Calculations on orthorhombic In₂LuNi (Cmcm) ((001) plane strained biaxially by +1.2%) with r2SCAN meta-GGA yield a mean density of states in a window of roughly ±0.2 eV centred on EF of 0.388 states/eV per atom, a ΔE vs. the undeformed cell of 1.858 meV/atom and a half-trace of the in-plane stress tensor (compression negative) of 1.357 GPa. With vdW-DF2, we obtain for tetragonal FeNi₄Pt₄ (I4/mmm) a total magnetic moment per atom of 0.7 Bohr magnetons per atom. With PBEsol+DMFT, we obtain for Co2O3 (Ia-3) a max. long-lived d moment (PM state) of 1.675 μB, a maximum instantaneous local moment of a d shell of 2.123 μB and a ratio of the quasiparticle effective mass to the band mass of 4.703. Calculations on monoclinic CrCuS₃Sr (P2₁/m) (parallel (FM) spin order) with DFT-LDA yield a mean atomic volume of 18 Å³ per atom.